DFT results

| formula | symmetry | system | theory | result | measured |
|---|---|---|---|---|---|
| AgV | P2₁/m | - | GGA-PBEsol | E_form 0.20 eV per atom | - |
| Zr2Pt2GaBi | I-42d | -1% biaxial strain in the (110) plane | PET-OMAD-S (machine-learned potential) | mean atomic volume 20.7 A^3/atom | - |
| AuCs₂P | Cmcm | - | HSE | bulk modulus B 17 GPa | - |
| MnLi₂Cl₄ | I-42m | biaxially strained by +1.6% in the (001) plane | r²SCAN | net spin moment 0.71 Bohr magnetons per atom | - |
| 2H-NbSe2 | P63/mmc | -1% uniaxial strain along [11-20] | TPSS | calculated electronic band gap 0.00 eV | unstrained NbSe2 (2H, P63/mmc): band gap = 0 eV (a metal, no gap) |
| GeGaPSe | P3m1 | - | SCAN | hole conductivity effective mass (directional harmonic mean) 0.246 m₀ | - |
| Ga4Al3P4As3 | R3m | - | r²SCAN | E_form -0.56 eV per atom | - |
| copper germanium sulfide | Imm2 | biaxially strained by +1.5% in the (001) plane | GGA-PBEsol | mean atomic volume 18.3 A^3/atom | - |